Computed values

| crystal | case | functional | remark | added thermal resistivity at 300 K [m K/kW] |
|---|---|---|---|---|
| β-Si3N4 | C-for-Si substitution, neutral defects, 1 × 10²⁰ cm⁻³, directionally averaged | HSE06 (partly with r²SCAN force constants) + T-matrix and Boltzmann transport | the same calculation in r2SCAN missed its lab check; this method makes the pure crystal's conductivity far too high | 1.5 |